{"compound": "(100) ScF3 at the fivefold site", "system": "ligand transfer F* + AlCl(CH3)2 → CH3* + AlFCl(CH3), which hands CH3 to a top Sc atom (originally bonded to 5 F; already with 2 CH3 in place of as many F), lateral cell area of 1.62 nm²", "method": "ωB97M-V//r2SCAN+rVV10", "remark": "r2SCAN+rVV10 missed its lab check on barriers; a lower path may exist; other bonds change too; the product has a lower form", "overall barrier height with desorption, max(E_j − E_i) for state j after state i [eV]": 3.84}
{"compound": "bare Ge(100) slab with p(2×2) buckled dimer rows", "system": "etch step (*Ge)2(*GeI)GeI → the surface without it + GeI2(g) (GeI2 leaving, with its neighbour's I; once the site has reacted with 1 I2), lateral cell area of 1.28 nm²", "method": "rev-vdW-DF2//r2SCAN+rVV10", "remark": "r2SCAN+rVV10 missed its lab check on barriers; for the first to leave a perfect terrace; its electronic state is in doubt; the products lie above the transition state; the saddle covers only part of the step", "overall barrier height with desorption, max(E_j − E_i) for state j after state i [eV]": 3.34}
{"compound": "β-Si3N4(0001) with respective NH2 and NH surface densities of 6.0 and 6.0 nm⁻²", "system": "reaction N-H* + N-Al(NH2)2* → (N)2Al(NH2)* + NH3 (condensation; following N-H* + AlMe3 → N-AlMe2* + CH4 and then N-AlMe2* + NH3 → N-AlMe(NH2)* + CH4 and then N-AlMe(NH2)* + NH3 → N-Al(NH2)2* + CH4; the grafted Al is bonded to one N and two NH2 of the surface), periodic cell with a 1.50 nm² cross section", "method": "HSE06-D3(BJ)//r2SCAN+rVV10", "remark": "not checked against measurements; the path ends above the lowest product, and the step's own rise may be far lower", "overall kinetic barrier (largest E_later − E_earlier over all pairs of states, counting desorption) [eV]": 1.27}
{"compound": "outward diffusion of B at the Si/Ti-terminated Ti5Si3(0001) surface", "system": "2.1 B atoms/nm², from its most stable site 2.15 to 4.3 Å deep to that up to 2.15 Å deep", "method": "r2SCAN+rVV10 on rescaled rev-vdW-DF2 geometries", "remark": "not checked against measurements; the slab may have a lower magnetic state", "energy barrier for the entire pathway, neglecting zero-point vibrational energy [eV]": 3.31}
{"compound": "otherwise passivated Si(001)-(2×1):H surface", "system": "reaction GeCl3* + H* → GeCl2* + HCl(g) (elimination from an adsorbed fragment; the group's Cl leaves with the other site's H) at neighbouring atoms of two dimers in one row (Ge-GeCl3 and Ge-H), periodic cell with a 2.36 nm² cross section", "method": "r2SCAN+rVV10", "remark": "not checked against measurements; the path ends above the lowest product, and the step's own rise may be far lower; the path's product lies well above the lowest", "overall kinetic barrier (largest E_later − E_earlier over all pairs of states, counting desorption) [eV]": 2.35}
{"compound": "Re(0001) with its terrace covered by 3.8 Br per nm²", "system": "etch step *ReBr3 + *Br → ReBr4(g) (the Re is an adatom, and takes Br from the terrace), lateral cell area of 1.05 nm²", "method": "RPBE//r2SCAN+rVV10", "remark": "not checked against measurements; other bonds change too; the open-shell product is less sure", "overall barrier height with desorption, max(E_j − E_i) for state j after state i [eV]": 3.77}
{"compound": "outward diffusion of H at the ferromagnetic Co(0001) surface", "system": "the most weakly bound atom of an adsorbed layer of 14.7 H atoms/nm² (7 per cell), with the others left on the surface, from its most stable site 2.15 to 4.3 Å deep to that up to 2.15 Å deep", "method": "BEEF-vdW on rescaled rev-vdW-DF2 geometries", "remark": "not checked against measurements", "energy barrier for the entire pathway, neglecting zero-point vibrational energy [eV]": 0.60}
{"compound": "hydroxylated β-Ga2O3(010) with 5.8 terminal and 5.8 bridging OH/nm²", "system": "reaction O-H* + Hf(NEtMe)4 → O-Hf(NEtMe)3* + HNEtMe (first ligand exchange), 1.37 nm² slab cell", "method": "HSE06-D3(BJ)//r2SCAN+rVV10", "remark": "r2SCAN+rVV10 missed its lab check on barriers; a barrierless path may exist; a lower path may exist; the path ends above the lowest product, and the step's own rise may be far lower", "overall kinetic barrier for reaction and desorption (largest cumulative climb between any state and a later one) [eV]": 0.71}